| compound | space group | system | theory | remark | result |
|---|---|---|---|---|---|
| rhombohedral CuScTe$_2$ | #160 | positive charge carriers (holes) | r²SCAN + SOC | The undoped crystal's own electrons and holes change the coefficient by 10 μV/K or more up to 10¹⁹ per cm³ at 300 K, up to 10²⁰ at 600 K and up to 10²⁰ at 900 K, and the second set's often at heavier doping and lower temperature too. Those values, of which some even have their sign reversed, hang on the overlap, and on giving electrons and holes the same relaxation time. r2SCAN can close a real gap. HSE06 gives these bands a gap of 0.40 eV | (S²σ/τ)_max at T = 300 K 3.2 ×10¹⁰ W/(m K² s); (S²σ/τ)_max at T = 600 K 9.1 ×10¹⁰ W/(m K² s); (S²σ/τ)_max at T = 900 K 18 ×10¹⁰ W/(m K² s) |
| tetragonal AgZn$_2$GaTe$_4$ | #121 | positive charge carriers (holes) | HSE06 + SOC | - | (S²σ/τ)_max at T = 300 K 5.6 ×10¹⁰ W/(m K² s); (S²σ/τ)_max at T = 600 K 16 ×10¹⁰ W/(m K² s); (S²σ/τ)_max at T = 900 K 30 ×10¹⁰ W/(m K² s) |
| monoclinic Ba$_2$Cu$_2$ZrS$_5$ | #12 | n-type conduction | r²SCAN + SOC | The undoped crystal's own electrons and holes change the coefficient by 10 μV/K or more up to 10¹⁹ per cm³ at 600 K and up to 10²⁰ at 900 K, and the second set's often at heavier doping and lower temperature too. Those values hang on the gap, and on giving electrons and holes the same relaxation time. r2SCAN usually makes a gap too narrow. HSE06 gives these bands a gap of 0.95 eV | maximum S²σ/τ at 300 K for abs(S) ≥ 100 μV/K 5.9 ×10¹⁰ W/(m K² s) |
| calcio-olivine (Ca$_2$SiO$_4$) | - | positive charge carriers (holes) | HSE06 + SOC | - | (S²σ/τ)_max at T = 300 K 10 ×10¹⁰ W/(m K² s); (S²σ/τ)_max at T = 600 K 15 ×10¹⁰ W/(m K² s); (S²σ/τ)_max at T = 900 K 17 ×10¹⁰ W/(m K² s) |
| trigonal Y$_2$ScN$_3$ | #164 | positive charge carriers (holes) | HSE06 + SOC | - | (S²σ/τ)_max at T = 300 K 9.7 ×10¹⁰ W/(m K² s); (S²σ/τ)_max at T = 600 K 31 ×10¹⁰ W/(m K² s); (S²σ/τ)_max at T = 900 K 60 ×10¹⁰ W/(m K² s) |
| tetragonal AuCl | #141 | n-type conduction | HSE06 + SOC | - | maximum S²σ/τ at 600 K for abs(S) ≥ 100 μV/K 5.3 ×10¹⁰ W/(m K² s) |
| YNbN2 | P63/mmc | holes | r²SCAN + SOC | The undoped crystal's own electrons and holes change the coefficient by 10 μV/K or more up to 10¹⁸ per cm³ at 300 K, up to 10¹⁹ at 600 K and up to 10²⁰ at 900 K, and the second set's often at heavier doping and lower temperature too. Those values, of which some even have their sign reversed, hang on the gap, and on giving electrons and holes the same relaxation time. r2SCAN usually makes a gap too narrow. HSE06 gives these bands a gap of 0.35 eV | (S²σ/τ)_max at T = 300 K 2.5 ×10¹⁰ W/(m K² s); (S²σ/τ)_max at T = 600 K 6.1 ×10¹⁰ W/(m K² s); (S²σ/τ)_max at T = 900 K 10 ×10¹⁰ W/(m K² s) |
| cotunnite (PbCl$_2$) | #62 | positive charge carriers (holes) | HSE06 + SOC | - | (S²σ/τ)_max at T = 300 K 14 ×10¹⁰ W/(m K² s); (S²σ/τ)_max at T = 600 K 29 ×10¹⁰ W/(m K² s); (S²σ/τ)_max at T = 900 K 36 ×10¹⁰ W/(m K² s) |
| triclinic Na$_2$Cd$_3$(P$_2$O$_7$)$_2$ | #2 | positive charge carriers (holes) | r²SCAN + SOC | The holes are so heavy that they may hop rather than move in bands, which the calculation assumes | (S²σ/τ)_max at T = 300 K 5.9 ×10¹⁰ W/(m K² s); (S²σ/τ)_max at T = 600 K 6.9 ×10¹⁰ W/(m K² s); (S²σ/τ)_max at T = 900 K 7.4 ×10¹⁰ W/(m K² s) |
| tetragonal SrCuSF | #129 | n-type conduction | HSE06 + SOC | - | (S²σ/τ)_max at T = 300 K 2.4 ×10¹⁰ W/(m K² s); (S²σ/τ)_max at T = 600 K 6.6 ×10¹⁰ W/(m K² s); (S²σ/τ)_max at T = 900 K 11 ×10¹⁰ W/(m K² s) |
| tetragonal Ba$_2$Ca$_2$P$_2$O | #139 | positive charge carriers (holes) | HSE06 + SOC | - | maximum S²σ/τ at 300 K for abs(S) ≥ 100 μV/K 5.6 ×10¹⁰ W/(m K² s) |
| costibite CoSbS | #31 | n-type conduction | HSE06 + SOC | - | maximum S²σ/τ at 300 K for abs(S) ≥ 100 μV/K 9.3 ×10¹⁰ W/(m K² s) |